* dehydrated a-SiO₂ (strained, exposed Si sites, 1.4 free OH nm⁻²), C atom (bonded to 2 C and S) of intact adsorbed PhSH, 0.69 nm⁻² coverage: PBEsol ΔSCF on r²SCAN+rVV10 geometries (remark: not checked against measurements; one small patch, and a learned potential made the glass; the surface is metastable, as it has a lower form) core-level C 1s binding-energy shift (relative to C bonded to 2 C and S in gaseous PhSH) 0.52 eV
* hydroxylated monoclinic HfO2(-111), with 2.3 terminal OH and 2.3 bridging OH per nm², C atom (in C7H9Ru; bonded to 2 H and 2 C) of the adsorbed product of the step O-H* + Ru(EtCp)(dmpd) → O-Ru(EtCp)* + Hdmpd (dmpd = 2,4-dimethylpentadienyl), coverage 0.76 per nm²: HSE06 ΔSCF on r²SCAN+rVV10 geometries (remark: not checked against measurements; the product may have lower forms) core-level C 1s binding-energy shift (relative to C bonded to 2 H and 2 C in gaseous Ru(EtCp)(dmpd)) -0.19 eV
* hydroxylated α-Al₂O₃ (0001) facet with bridge-bonded OH at a surface concentration of 15.3/nm², C atom (in C13H17HfO; bonded to H and 2 C; one of 3 alike) of the adsorbed product of the step O-H* + Hf(MeCp)2Me(OMe) → O-Hf(MeCp)2(OMe)* + CH4, 0.73 nm⁻² coverage: PBEsol ΔSCF on r²SCAN+rVV10 geometries (remark: not checked against measurements; the product may have lower forms) core-level C 1s binding-energy shift (relative to C bonded to H, 2 C and Hf in gaseous Hf(MeCp)2Me(OMe), 1.42, 1.42 and 2.50 Å from its heavy neighbours) -2.65 eV
* adsorbate-free Ir(111), C atom (bonded to 3 H and N; one of 8 alike) of intact adsorbed Zr(NMe2)4, 0.98 nm⁻² coverage: r²SCAN ΔSCF on r²SCAN+rVV10 geometries (remark: not checked against measurements) C 1s core-electron binding energy shift ΔCEBE relative to C with 3 H and N as bonded neighbours in Zr(NMe2)4 vapour, after adding the work function of the surface without the adsorbate -0.78 eV, initial-state part of the C 1s shift (relative to C bonded to 3 H and N in gaseous Zr(NMe2)4, after adding the adsorbate-free surface's work function) 1.50 eV, final-state (screening) part of the C 1s shift (relative to C bonded to 3 H and N in gaseous Zr(NMe2)4, after adding the adsorbate-free surface's work function) -2.28 eV
* adsorbate-free Ru(0001), C atom (bonded to 2 O, and to 3 Ru of the surface) of intact adsorbed CO2, 0.99 nm⁻² coverage: RPBE ΔSCF on r²SCAN+rVV10 geometries (remark: not checked against measurements) EB(C 1s) + Φ(adsorbate-free surface) − EB(C 1s of C bonded to 2 O in gas-phase CO₂) -6.18 eV
* H/Si(100)-(2×1) (1 ML, one H per dimer atom), C atom (in C13H17HfO; bonded to 3 H and C; 6.1 Å above the adsorbate-free surface's top heavy atom) of the adsorbed product of the step Si-H* + Hf(MeCp)2Me(OMe) → Si-Hf(MeCp)2(OMe)* + CH4, 0.85 nm⁻² coverage: HSE06 ΔSCF on r²SCAN+rVV10 geometries (remark: not checked against measurements; the product may have lower forms) core-level C 1s binding-energy shift (relative to C bonded to 3 H and C in gaseous Hf(MeCp)2Me(OMe)) 0.26 eV
* bare Mo(110), C atom (bonded to H, O and C, and to 2 Mo of the surface) of intact adsorbed butanal, coverage 0.89 per nm²: RPBE ΔSCF on r²SCAN+rVV10 geometries (remark: not checked against measurements) core-level C 1s binding-energy shift (relative to C bonded to H, O and C in gaseous butanal, after adding the adsorbate-free surface's work function) -3.48 eV
* AlN (101̄0) face with all top aluminum sites singly occupied by OH and all top nitrogen sites singly occupied by hydrogen, C atom (in C3H9Si; bonded to 3 H and Si; one of 3 alike) of the adsorbed product of the step O-H* + SiMe3(NMe2) → O-SiMe3* + HNMe2, 1.08 nm⁻² coverage: PBEsol ΔSCF on r²SCAN+rVV10 geometries (remark: not checked against measurements; the surface is metastable, as it has a lower form; the product may have lower forms) C 1s core-level shift (CLS) from the C site with 3 H and one Si as nearest neighbors in an isolated DMATMS molecule -0.99 eV